First-principles data

r2SCAN meta-GGA run on ferroelectric LN finished: relative energy vs. the P4mm polymorph = -88.13 meV/atom